r²SCAN gives Ru3B (P6322, no. 182) a density of 10.59 g/cm³, an energy above competing phases of 348 meV/atom, a cohesive energy of 6.10 eV/atom and a states at Fermi level of 1.16 per eV per atom.

r2SCAN+rVV10 gives CoGaSe3 (Pmn21, no. 31) (without spin polarization) a density of 5.71 g/cm³ and a cohesive energy of 3.71 eV/atom.

r²SCAN gives HfMnCoAl (P4/nmm, no. 129) a density of 9.09 g/cm³, an energy above competing phases of 46 meV/atom and a states at Fermi level of 0.52 per eV per atom.

r2SCAN+rVV10 predicts that Sc2Te2S (C2/m) has a density of 4.74 g/cm³, an energy above competing phases of 26 meV/atom and a cohesive energy of 4.98 eV/atom.

r2SCAN+rVV10 predicts that AgTaSb2S6 (P21/c, no. 14) has a density of 5.29 g/cm³, an energy above competing phases of 30 meV/atom and a cohesive energy of 4.09 eV/atom.

r2SCAN+rVV10 predicts that NbNiAs2 (P63/mmc, no. 194) (without spin polarization) has a density of 8.00 g/cm³, a cohesive energy of 5.02 eV/atom and a states at Fermi level of 0.422 per eV per atom.

r²SCAN predicts that Co3Rh4Sb (P4/mmm, no. 123) has a density of 10.83 g/cm³, a cohesive energy of 4.87 eV/atom and a states at Fermi level of 0.467 per eV per atom.

r²SCAN gives Cs2RhO3 (Immm) a density of 5.35 g/cm³, an energy above competing phases of 79 meV/atom, a cohesive energy of 3.72 eV/atom and a states at Fermi level of 0.33 per eV per atom.

r²SCAN gives Ni2CuC2 (R-3m, no. 166) a density of 7.12 g/cm³, an energy above competing phases of 144 meV/atom, a cohesive energy of 5.54 eV/atom and a states at Fermi level of 0.56 per eV per atom.

r²SCAN gives SrTiNb2N5 (Immm, no. 71) a density of 5.51 g/cm³, an energy above competing phases of 1 meV/atom, a cohesive energy of 6.17 eV/atom and a states at Fermi level of 0.28 per eV per atom.

r²SCAN predicts that Ga2GeO5 (P-1, no. 2) has a density of 5.72 g/cm³, an energy above competing phases of 25 meV/atom and a cohesive energy of 4.93 eV/atom. In experiments on Ga2GeO5 (Pnnm), the density is 4.98 g/cm³.

r²SCAN predicts that Fe5Al8 (I-43m) has a density of 4.81 g/cm³, a cohesive energy of 4.21 eV/atom and a states at Fermi level of 0.39 per eV per atom.

r²SCAN gives Co6NiPt (Fm-3m, no. 225) a density of 10.94 g/cm³, a cohesive energy of 4.86 eV/atom and a states at Fermi level of 0.687 per eV per atom.

r2SCAN+U+rVV10 gives FePdSbO5 (P2/m, no. 10) a density of 6.69 g/cm³ and an energy above competing phases of 60 meV/atom.

r²SCAN predicts that NaLiCuOF2 (P-1, no. 2) has a density of 3.99 g/cm³, an energy above competing phases of 52 meV/atom and a cohesive energy of 4.10 eV/atom.

r²SCAN gives Fe3Ge2 (R-3m, no. 166) a density of 7.53 g/cm³, an energy above competing phases of 24 meV/atom, a cohesive energy of 4.39 eV/atom and a states at Fermi level of 0.51 per eV per atom.

r²SCAN predicts that MgNiAl4 (I4/mcm, no. 140) (without spin polarization) has a density of 3.22 g/cm³, a cohesive energy of 3.62 eV/atom and a states at Fermi level of 0.341 per eV per atom.

r2SCAN+rVV10 predicts that Ga3SbAs2 (C2, no. 5) has a density of 5.46 g/cm³, an energy above competing phases of 18 meV/atom and a cohesive energy of 3.35 eV/atom.

r²SCAN gives Yb2MoN4 (Pnma, no. 62) a density of 8.07 g/cm³, an energy above competing phases of -52 meV/atom and a cohesive energy of 5.29 eV/atom.

r2SCAN+rVV10 predicts that ZnRh2SiS6 (P42/nmc) has a density of 4.59 g/cm³, an energy above competing phases of 95 meV/atom and a cohesive energy of 4.31 eV/atom.

r²SCAN gives TlIn5S8 (C2/m) a density of 5.14 g/cm³, an energy above competing phases of 8 meV/atom and a cohesive energy of 3.44 eV/atom.

r²SCAN predicts that Na4CuHgO3 (P4/mmm) has a density of 5.03 g/cm³, an energy above competing phases of 79 meV/atom, a cohesive energy of 2.99 eV/atom and a states at Fermi level of 0.23 per eV per atom.

r2SCAN+D4 gives Bi4GeSe4 (P-3m1) a density of 7.74 g/cm³, an energy above competing phases of 63 meV/atom and a states at Fermi level of 0.07 per eV per atom.

r²SCAN gives Ca3AlAs3 (Pnma) a density of 3.59 g/cm³, an energy above competing phases of -30 meV/atom and a cohesive energy of 3.90 eV/atom.